Within r2SCAN+U, Cs5Co2F12 in P4/m is found to have a formation energy of -2.61 eV/atom.
SrMn2Si2 in I4/mmm was studied in GGA-PBE, where its formation energy equals -0.32 eV/atom.
Within r2SCAN+rVV10, Ba2AgBi in Fm-3m is found to have a formation energy of -0.79 eV/atom.
Within r²SCAN, Gd2Al3Si in R-3m is found to have a formation energy of -0.56 eV/atom.
LiNi2CuB2 in P21 was studied in r²SCAN, where its formation energy equals -0.24 eV/atom.
Within GGA-PBE, Na2BaPt2 in P-3m1 is found to have a formation energy of -0.27 eV/atom.
orthorhombic copper metagermanate in Pmma was studied in r²SCAN, where its formation energy equals -1.36 eV/atom.
Within r2SCAN+U+rVV10, CaMn2O4 in Pbcm is found to have a formation energy of -2.48 eV/atom.
Within r²SCAN, Lu2Pt2Al in Immm is found to have a formation energy of -1.24 eV/atom.
Ta3NbOs4Ga2 in R-3m was studied in r²SCAN, where its formation energy equals -0.30 eV/atom.
Within r2SCAN+U, Ni8O9 in Immm is found to have a formation energy of -1.09 eV/atom.
Gd2Pd2Pb in P4/mbm was studied in r²SCAN, where its formation energy equals -0.85 eV/atom.
MgCuAs in P4/nmm was studied in r2SCAN+rVV10, where its formation energy equals -0.43 eV/atom.
Within r²SCAN, Mo3B in Cmcm is found to have a formation energy of -0.18 eV/atom.
PbGeTeSe in R3m was studied in GGA-PBE, where its formation energy equals -0.30 eV/atom.
Within r2SCAN+rVV10, Cs2K4AsP in P4/mmm is found to have a formation energy of -0.42 eV/atom.
BiAsO3 in P21/m was studied in r²SCAN, where its formation energy equals -1.30 eV/atom.
Within r²SCAN, LiBaP in P-6m2 is found to have a formation energy of -1.07 eV/atom.
Within HSEsol, NaYS2 (sodium yttrium sulfide) in R-3m is found to have a formation energy of -2.08 eV/atom.
Within r²SCAN, CsMgAlF6 in Imma is found to have a formation energy of -3.78 eV/atom.
Mo3Zn in Pm-3n was studied in r²SCAN, where its formation energy equals 0.03 eV/atom.
Na2PtH6 in I4/mmm was studied in r²SCAN, where its formation energy equals -0.37 eV/atom.
SrZnIn2Se4 in Cmc21 was studied in r2SCAN+rVV10, where its formation energy equals -0.99 eV/atom.
LaRh6In4 in P-6m2 was studied in r²SCAN, where its formation energy equals -0.34 eV/atom.